Relaxed structures from a DFT study of one N atom on free-standing monolayer 1H-MoS2 with two S vacancies, one in each face and as close as they can be

They can include metastable forms, forms that only their symmetry keeps from distorting, and reference structures, such as a clean host or a free molecule. Many lattices were held, and may come from another functional. Learned potentials proposed many of the starting structures, and made any amorphous part.

A sheet (27 Mo, 1 N and 52 S atoms, net moment 1 μB), relaxed in r2SCAN+rVV10:
80
Lattice="14.2902 8.2505 0 -14.2902 8.2505 0 0 0 17" pbc="T T F"
S 11.108 8.157 6.734
S -1.611 13.693 6.82
S -4.73 2.763 6.947
S 6.329 5.481 6.925
S -1.609 8.216 6.945
S 1.595 8.253 6.939
S 4.77 8.273 6.929
S 7.949 8.261 6.908
S -6.403 10.946 6.937
S -3.212 10.941 6.9
S 0.003 10.977 6.913
S 3.167 11.033 6.938
S -4.823 13.68 6.862
S 1.521 13.813 6.929
S -1.489 2.635 7.026
S 4.712 2.727 6.998
S -3.167 5.435 6.989
S -6.388 5.504 6.985
S 0.012 5.488 6.989
S 3.174 5.497 6.963
S -9.615 5.557 7.002
S -4.816 8.197 6.963
S -8.055 8.252 7.003
S 6.341 11.034 6.952
S 1.562 2.709 7.097
S -11.381 8.338 7.112
Mo 12.908 8.62 8.196
Mo 9.584 9.155 8.438
Mo -1.617 11.87 8.445
Mo -3.205 14.588 8.383
Mo -0.161 14.656 8.416
Mo -3.136 3.592 8.536
Mo -4.774 6.38 8.537
Mo -1.584 6.404 8.528
Mo 1.602 6.446 8.526
Mo 4.774 6.442 8.492
Mo 7.943 6.403 8.451
Mo -6.404 9.141 8.524
Mo -3.21 9.138 8.492
Mo -0.011 9.161 8.486
Mo 3.18 9.193 8.492
Mo 6.367 9.178 8.483
Mo -7.951 11.906 8.51
Mo -4.792 11.879 8.461
Mo 1.556 11.926 8.491
Mo 4.732 11.94 8.519
Mo 7.943 11.906 8.517
Mo 0.061 3.747 8.629
Mo 3.204 3.717 8.587
Mo -7.995 6.42 8.55
Mo -9.631 9.181 8.59
Mo 3.056 14.714 8.566
Mo 1.366 1.097 8.804
N -0.524 1.595 9.483
S 11.306 8.211 9.882
S 6.372 5.518 10.039
S 7.998 8.243 10.006
S 4.785 8.279 10.047
S -3.199 10.982 10.026
S -0.031 10.997 10.028
S -4.765 13.73 9.999
S -1.632 13.729 9.996
S 1.438 13.787 10.047
S 4.789 2.774 10.12
S -3.16 5.446 10.09
S -6.376 5.479 10.089
S 0.024 5.609 10.128
S 3.218 5.585 10.094
S -7.996 8.249 10.108
S -4.789 8.229 10.072
S -1.608 8.26 10.056
S 1.593 8.295 10.059
S 9.55 10.933 10.051
S -6.356 10.99 10.058
S 3.145 11.02 10.061
S 6.343 10.997 10.06
S 4.687 13.766 10.096
S -11.263 8.288 10.172
S -1.428 2.787 10.253
S 1.687 2.961 10.266

A sheet (27 Mo, 1 N and 52 S atoms, net moment 1 μB), relaxed in r2SCAN+rVV10:
80
Lattice="14.2902 8.2505 0 -14.2902 8.2505 0 0 0 17" pbc="T T F"
S -1.562 2.714 6.941
S 1.559 2.714 6.941
S -4.764 2.772 6.932
S 4.761 2.772 6.933
S -9.556 5.539 6.946
S -6.361 5.527 6.935
S -3.173 5.51 6.932
S -0.001 5.491 6.944
S 3.171 5.51 6.933
S 6.358 5.527 6.936
S 9.554 5.539 6.946
S -11.18 8.278 6.942
S -7.954 8.276 6.933
S -4.765 8.273 6.935
S -1.589 8.264 6.934
S 1.587 8.264 6.935
S 4.762 8.273 6.936
S 7.951 8.275 6.934
S 11.178 8.278 6.942
S -6.345 11.028 6.936
S -3.168 11.034 6.933
S -0.001 11.025 6.932
S 3.165 11.033 6.933
S 6.342 11.028 6.935
S -1.552 13.828 6.942
S 1.55 13.828 6.941
Mo -1.527 0.903 8.5
Mo 1.524 0.903 8.5
Mo -0.001 3.647 8.507
Mo -6.356 3.692 8.492
Mo -3.168 3.672 8.488
Mo 3.165 3.672 8.489
Mo 6.353 3.692 8.492
Mo -7.952 6.446 8.495
Mo -4.764 6.434 8.492
Mo -1.589 6.426 8.494
Mo 1.587 6.426 8.494
Mo 4.761 6.434 8.493
Mo 7.95 6.446 8.495
Mo -11.154 6.462 8.509
Mo 11.151 6.462 8.509
Mo -9.548 9.191 8.489
Mo -6.358 9.191 8.492
Mo -3.173 9.194 8.492
Mo -0.001 9.186 8.49
Mo 3.17 9.194 8.492
Mo 6.355 9.191 8.492
Mo 9.545 9.191 8.489
Mo -4.753 11.947 8.495
Mo 4.75 11.947 8.495
Mo -1.578 11.957 8.488
Mo 1.575 11.957 8.488
Mo -0.001 14.764 8.501
N -0.001 0.023 9.417
S -4.762 2.771 10.044
S 4.759 2.771 10.045
S -4.764 8.273 10.048
S -1.588 8.267 10.05
S 1.586 8.267 10.05
S 4.762 8.273 10.048
S -0.001 11.027 10.044
S -1.583 2.715 10.066
S 1.58 2.715 10.066
S -9.547 5.533 10.053
S -6.358 5.526 10.051
S -3.175 5.507 10.051
S -0.001 5.502 10.052
S 3.173 5.507 10.052
S 6.355 5.525 10.051
S 9.544 5.533 10.053
S -11.169 8.298 10.068
S -7.954 8.28 10.052
S 7.952 8.28 10.052
S 11.167 8.298 10.068
S -6.347 11.026 10.051
S -3.163 11.033 10.051
S 3.16 11.033 10.051
S 6.345 11.027 10.051
S -1.541 13.808 10.068
S 1.538 13.808 10.068

A sheet (27 Mo, 1 N and 52 S atoms, net moment 1 μB), relaxed in r2SCAN+rVV10:
80
Lattice="14.2902 8.2505 0 -14.2902 8.2505 0 0 0 17" pbc="T T F"
S -1.585 2.734 6.927
S 1.565 2.714 6.918
S -4.767 2.757 6.939
S 4.767 2.752 6.917
S -6.36 5.506 6.931
S -3.181 5.507 6.928
S -0.003 5.48 6.941
S 3.174 5.497 6.919
S 6.361 5.506 6.922
S 9.552 5.515 6.937
S -11.157 8.249 6.918
S -1.588 8.245 6.932
S 1.588 8.241 6.93
S 4.766 8.247 6.929
S -7.943 8.251 6.92
S -4.766 8.255 6.929
S 7.945 8.257 6.928
S 11.16 8.279 6.939
S -6.342 11.007 6.922
S -3.167 11.004 6.928
S 0.003 10.995 6.939
S 3.178 10.994 6.929
S 6.345 11.004 6.933
S -1.54 13.776 6.939
S 1.575 13.762 6.928
S 4.744 13.758 6.942
Mo 1.567 0.905 8.468
Mo -1.612 0.967 8.528
Mo -0.004 3.637 8.499
Mo -6.36 3.674 8.492
Mo -3.177 3.683 8.491
Mo 3.169 3.66 8.469
Mo 6.357 3.671 8.477
Mo -7.948 6.425 8.489
Mo -4.769 6.423 8.489
Mo -1.594 6.412 8.494
Mo 1.59 6.406 8.488
Mo 4.764 6.409 8.483
Mo 7.947 6.424 8.487
Mo 11.144 6.434 8.498
Mo -9.538 9.165 8.469
Mo -6.358 9.173 8.483
Mo -3.175 9.17 8.489
Mo 0.001 9.157 8.492
Mo 3.176 9.16 8.489
Mo 6.353 9.167 8.489
Mo 9.528 9.167 8.492
Mo -4.754 11.921 8.487
Mo -1.587 11.919 8.492
Mo 1.6 11.909 8.491
Mo 4.755 11.915 8.495
Mo 0.031 14.622 8.527
Mo 3.148 14.679 8.5
N 14.263 8.234 9.091
S 1.591 2.697 10.044
S 4.762 2.75 10.024
S -4.77 2.757 10.044
S -9.54 5.509 10.049
S -6.361 5.509 10.049
S 0.001 5.486 10.048
S 3.178 5.483 10.042
S 6.357 5.499 10.041
S 9.542 5.509 10.043
S 1.59 8.238 10.049
S 4.765 8.241 10.045
S -11.16 8.28 10.045
S -7.954 8.262 10.042
S -4.771 8.258 10.044
S -6.35 11.007 10.041
S 0.002 10.993 10.045
S -1.601 2.748 10.083
S -3.184 5.51 10.055
S -1.59 8.247 10.05
S 7.942 8.253 10.052
S 11.127 8.255 10.076
S -3.173 11.003 10.051
S 3.178 10.989 10.056
S 6.347 11.001 10.051
S 1.578 13.741 10.083
S -1.577 13.76 10.075
